Crystal  System  Functional  Remark  Result
initially clean Mo(100) with 7.6 F atoms added per nm²  recoil ejection of MoF from the surface, kick along the outward normal to the group MoF as a whole with ligands that it shared with its neighbours, which has 8 Mo-Mo and 1 F-Mo bonds to the surface and whose Mo lies 1.60 Å below the highest atom, 0.79 nm² cell at 0 K  RPBE on r²SCAN geometries  the same calculation in r2SCAN missed its lab check on differences between elements' cohesive energies  frozen-atom removal energy (to take neutral MoF far away with every atom frozen) 6.40 eV
monoclinic HfO<sub>2</sub>(001) after fluorination, with 7.6 bridging F per nm²  recoil ejection of O from the surface, recoil of an O lying 0.21 Å below the topmost atom (2 O-Hf bonds to the surface) at 25° to the outward normal, random open azimuth, 1.06 nm² supercell at 0 K  PBEsol on r²SCAN geometries  not checked against measurements  frozen-atom removal energy (to take neutral O far away with every atom frozen) 10.14 eV
initially bare Al(111), then modified (added F: 21.8 per nm²)  recoil ejection of AlF from the surface, kick along the outward normal to the group AlF as a whole with ligands that it shared with its neighbours, which has 3 Al-Al, 5 Al-F and 1 F-Al bonds to the surface and whose Al lies 1.01 Å below the highest atom, 0.83 nm² cell at 0 K  r²SCAN+rVV10 on r²SCAN geometries  the same calculation in r2SCAN missed its lab check on differences between elements' cohesive energies  frozen-atom removal energy (to take neutral AlF far away with every atom frozen) 11.20 eV
fluorinated α-Al2O3(0001), with 15.3 bridging F per nm², then modified (O replaced by 2 F: 0.7 per nm²)  recoil ejection of F from the surface, 1.37 nm² slab at 0 K, outermost F launched along the outward normal, 1 bond to substrate Al  r2SCAN meta-GGA  not checked against measurements  frozen-atom removal energy (to take neutral F far away with every atom frozen) 7.04 eV
clean Si(100)-p(2×2) (buckled dimers) + 1.7 HCl/nm²  recoil ejection of H from the surface, H bonded to 1 surface Si atom and 0.51 Å lower than the highest atom, initial velocity along the outward normal, 1.18 nm² supercell, T = 0 K  RPBE on r²SCAN geometries  the same calculation in r2SCAN missed its lab check on differences between elements' cohesive energies  frozen-atom removal energy (to take neutral H far away with every atom frozen) 3.34 eV
rearranged form of bare β-Ga2O3(010), then modified (O replaced by 2 Cl: 2.9 per nm²)  recoil ejection of Cl from the surface, 1.37 nm² slab at 0 K, outermost Cl launched along the outward normal, 1 bond to substrate Ga  r²SCAN+rVV10 on r²SCAN geometries  not checked against measurements  frozen-atom removal energy (to take neutral Cl far away with every atom frozen) 4.17 eV
W(110)-(2×1)-O, 0.5 ML O in threefold hollow sites  recoil ejection of WO from the surface, kick along the outward normal to the group WO as a whole with ligands that it shared with its neighbours, which has 10 W-W and 2 O-W bonds to the surface and whose W lies 1.20 Å below the highest atom, 1.13 nm² cell at 0 K  r²SCAN+rVV10 on r²SCAN geometries  the same calculation in r2SCAN missed its lab check on differences between elements' cohesive energies  frozen-atom removal energy (to take neutral WO far away with every atom frozen) 12.51 eV
initially clean Cu(111) with 13.7 H atoms added per nm²  recoil ejection of CuH from the surface, whole-group outward normal kick of CuH (shared ligands counted), surface bonds 9 Cu-Cu + 2 Cu-H + 2 H-Cu, Cu depth 0.79 Å below the highest atom, 0.66 nm² cell at 0 K  PBEsol on r²SCAN geometries  the same calculation in r2SCAN missed its lab check on differences between elements' cohesive energies  frozen-atom removal energy (to take neutral CuH far away with every atom frozen) 5.45 eV
initially bare Ge(100), with buckled dimers (p(2×2)), then modified (added Cl: 1.6 per nm²)  recoil ejection of Cl from the surface, kick along the outward normal to the Cl atom, which has 1 Cl-Ge bond to the surface and is outermost, 1.28 nm² cell at 0 K  RPBE on r²SCAN geometries  the same calculation in r2SCAN missed its lab check on differences between elements' cohesive energies  frozen-atom removal energy (to take neutral Cl far away with every atom frozen) 3.38 eV
pristine Si<sub>0.5</sub>Ge<sub>0.5</sub>(100) in the p(2×2) asymmetric-dimer configuration  recoil ejection of Ge from the surface, Ge pushed directly away from the surface along its normal, 3 Ge-Ge and 1 Ge-Si bonds holding it, 1.50 Å beneath the uppermost atom, 1.22 nm² cell at 0 K  r²SCAN+rVV10 on r²SCAN geometries  not checked against measurements  frozen-atom removal energy (to take neutral Ge far away with every atom frozen) 6.91 eV
initially bare TiN(100), then modified (added H: 16.8 per nm²)  recoil ejection of NH3 from the surface, kick along the outward normal to the group NH3 as a whole, which has 1 N-Ti bond to the surface and whose N lies 0.49 Å below the highest atom, 0.71 nm² cell at 0 K  RPBE on r²SCAN geometries  not checked against measurements  frozen-atom removal energy (to take neutral NH3 far away with every atom frozen) 1.01 eV
NH<sub>2</sub>- and NH-bearing amorphous Si<sub>3</sub>N<sub>4</sub> in reconstructed form, with HF added at 5.2 per nm²  recoil ejection of SiF(NH2)2 from the surface, 1.16 nm² cell, 0 K, initial velocity along the outward normal given to the whole SiF(NH<sub>2</sub>)<sub>2</sub> unit, which is anchored by 1 Si-N bond and whose Si sits 1.87 Å below the top atom  HSE06 on r²SCAN geometries  not checked against measurements; a learned potential made the glass  frozen-atom removal energy (to take neutral SiF(NH2)2 far away with every atom frozen) 5.43 eV
α-cristobalite SiO2(101) with 2.4 OSiMe3 and 2.4 OH per nm²  recoil ejection of OH from the surface, kick along the outward normal to the group OH as a whole, which has 1 O-Si bond to the surface and whose O lies 4.38 Å below the highest atom, 1.63 nm² cell at 0 K  r²SCAN+rVV10 on r²SCAN geometries  not checked against measurements  frozen-atom removal energy (to take neutral OH far away with every atom frozen) 6.11 eV